Computed values

With Boltzmann equation in PET-MAD, on a structure that the potential relaxed and DFT didn't, we obtain for rhombohedral Mo₃Sn₂O₈ in R3m (temperature: 300) a Tr(κL)/3 at 300 K (BTE, ML interatomic potential) of 10.40 W m⁻¹ K⁻¹, an average lattice thermal conductivity without isotope scattering at 300 K from the Boltzmann transport equation with a machine-learned interatomic potential of 10.72 W m⁻¹ K⁻¹, a MLIP-predicted mean relative line width of the phonon modes at 300 K from the Peierls-Boltzmann equation of 1.3 %, a relative weight of the Wigner coherence term in κ_lat at 300 K (BTE with an ML interatomic potential) of 2 %, a 4-phonon scattering normalised by total scattering for heat-transporting modes at 300 K (phonon Boltzmann equation, MLFF) of 5 % and a phonon MFP at 50% of cumulative κL at 300 K from the Boltzmann transport equation with an MLIP of 102.4 nm. With Boltzmann equation in PET-MAD, on a structure that the potential relaxed and DFT didn't, we obtain for rhombohedral Rh₂KSbO₆ in R3̄ (temperature: 300) a Tr(κL)/3 at 300 K (BTE, ML interatomic potential) of 10.25 W m⁻¹ K⁻¹, a largest eigenvalue of the κl tensor at 300 K (MLIP + BTE) of 14.90 W m⁻¹ K⁻¹, a lattice contribution to the thermal conductivity at 300 K, minimized over direction (Boltzmann equation, ML interatomic potential) of 0.96 W m⁻¹ K⁻¹, a ratio of κL along the most conductive direction to that along the least conductive at 300 K (Boltzmann transport, ML interatomic potential) of 15.54, an average lattice thermal conductivity without isotope scattering at 300 K from the Boltzmann transport equation with a machine-learned interatomic potential of 10.33 W m⁻¹ K⁻¹ and a MLIP-predicted mean relative line width of the phonon modes at 300 K from the Peierls-Boltzmann equation of 1.1 %. Calculations on trigonal MoP₃S₂ in P3̄m1 (temperature: 300) with Boltzmann equation in PET-MAD, on a structure that the potential relaxed and DFT didn't yield a Tr(κL)/3 at 300 K (BTE, ML interatomic potential) of 56.27 W m⁻¹ K⁻¹, an average lattice thermal conductivity without isotope scattering at 300 K from the Boltzmann transport equation with a machine-learned interatomic potential of 61.54 W m⁻¹ K⁻¹, a MLIP-predicted mean relative line width of the phonon modes at 300 K from the Peierls-Boltzmann equation of 0.4 %, a relative weight of the Wigner coherence term in κ_lat at 300 K (BTE with an ML interatomic potential) of 0.0 %, a 4-phonon scattering normalised by total scattering for heat-transporting modes at 300 K (phonon Boltzmann equation, MLFF) of 8 % and a phonon MFP at 50% of cumulative κL at 300 K from the Boltzmann transport equation with an MLIP of 128.6 nm. With Boltzmann equation in PET-MAD, on a structure that the potential relaxed and DFT didn't, we obtain for Cs2MgI2Br2 in I4/mmm (temperature: 300) a Tr(κL)/3 at 300 K (BTE, ML interatomic potential) of 0.69 W m⁻¹ K⁻¹, a largest eigenvalue of the κl tensor at 300 K (MLIP + BTE) of 0.85 W m⁻¹ K⁻¹, a lattice contribution to the thermal conductivity at 300 K, minimized over direction (Boltzmann equation, ML interatomic potential) of 0.37 W m⁻¹ K⁻¹, a ratio of κL along the most conductive direction to that along the least conductive at 300 K (Boltzmann transport, ML interatomic potential) of 2.30, an average lattice thermal conductivity without isotope scattering at 300 K from the Boltzmann transport equation with a machine-learned interatomic potential of 0.69 W m⁻¹ K⁻¹ and a MLIP-predicted mean relative line width of the phonon modes at 300 K from the Peierls-Boltzmann equation of 8.0 %.